First-principles data

We ran LAK on r2SCAN geometries on a Ga atom (bonded to 5 O; to 4 O without the defect; 2.39 Å from the defect) at interstitial H (charge -1; as a hydroxyl; nearest metals Ga at 2.4 Å, In at 2.5 Å, In at 2.8 Å, In at 3.2 Å and Zn at 3.3 Å) in amorphous InGaZnO4 (cooled at 3 K/ps) (remark: such values missed their lab check; a learned potential made the glass; it may ionize in a larger cell; metals trap two of the electrons, and in HSE06 such forms are almost never as stable as charge +1; includes a lasting rearrangement of the glass) and found that its ⁷¹Ga quadrupolar coupling constant C_Q is -11.5 MHz.